Calculated properties

* trigonal Sc₄In₂O₉ in P3̄c1, #165: r2SCAN meta-GGA density 5.09 g/cm³, energy above competing phases 39 meV/atom, cohesive energy 6.25 eV/atom
* V2AlN in P63/mmc: GGA-PBEsol density 5.20 g/cm³, energy above competing phases 3 meV/atom, states at Fermi level 0.61 per eV per atom
* orthorhombic Ho₂Ni₂Cd₃ in Cmmm, #65: r2SCAN meta-GGA density 9.23 g/cm³, energy above competing phases 17 meV/atom, states at Fermi level 0.49 per eV per atom
* phenakite-type Li₂SeO₄: r2SCAN meta-GGA density 2.99 g/cm³, energy above competing phases -110 meV/atom, cohesive energy 4.00 eV/atom
* monoclinic Ca₂RuIrO₆ in P2₁/c, #14: r2SCAN meta-GGA density 6.85 g/cm³, energy above competing phases 13 meV/atom, cohesive energy 5.44 eV/atom, states at Fermi level 0.05 per eV per atom
* Na2ZnPtO4 in P2/m: r2SCAN meta-GGA density 7.03 g/cm³, energy above competing phases 19 meV/atom, cohesive energy 3.98 eV/atom
* cubic HfZn in Pm3̄m, #221: r2SCAN meta-GGA density 11.52 g/cm³, energy above competing phases 6 meV/atom, cohesive energy 4.19 eV/atom, states at Fermi level 0.23 per eV per atom
* cubic GaMo₄Se₄S₄ in F4̄3m, #216: r2SCAN meta-GGA density 5.76 g/cm³, energy above competing phases -22 meV/atom, cohesive energy 4.48 eV/atom
* Ba2Pd2Sn in Fdd2: r2SCAN meta-GGA density 7.05 g/cm³, energy above competing phases -17 meV/atom, cohesive energy 3.86 eV/atom, states at Fermi level 0.07 per eV per atom
* trigonal TiNbAlC in P3̄m1, #164: r2SCAN meta-GGA density 5.24 g/cm³, energy above competing phases 21 meV/atom, cohesive energy 6.27 eV/atom, states at Fermi level 0.26 per eV per atom
* orthorhombic Ba₂Pt₃ in Cmce, #64: r2SCAN meta-GGA density 11.31 g/cm³, energy above competing phases -28 meV/atom, cohesive energy 5.13 eV/atom, states at Fermi level 0.26 per eV per atom
* Sc7Si2Te2 in Imm2: r2SCAN meta-GGA density 4.26 g/cm³, energy above competing phases 35 meV/atom, cohesive energy 4.69 eV/atom, states at Fermi level 0.62 per eV per atom
* orthorhombic MgAg₆Sn in Pmm2, #25: r2SCAN meta-GGA density 9.05 g/cm³, energy above competing phases 24 meV/atom, cohesive energy 2.82 eV/atom, states at Fermi level 0.31 per eV per atom
* trigonal Fe₂Ga₃ in P3̄m1, #164: r2SCAN meta-GGA density 7.24 g/cm³, energy above competing phases 9 meV/atom, cohesive energy 3.67 eV/atom, states at Fermi level 0.30 per eV per atom
* chalcopyrite AgAlTe₂: r2SCAN meta-GGA density 5.27 g/cm³, energy above competing phases -49 meV/atom, cohesive energy 3.19 eV/atom
* orthorhombic Hf₂TiO₆ in Pbcn, #60: r2SCAN meta-GGA density 8.09 g/cm³, energy above competing phases 25 meV/atom, cohesive energy 7.47 eV/atom